1. Cd3ZnS3Te [P3m1], at 3 GPa: HSE06 change in volume -4.899 %